Calculated properties

According to HSE, an ultrathin sheet of GeBi$_2$SeTe$_3$ (remark: doubtful) has an electron affinity of 4.04 eV.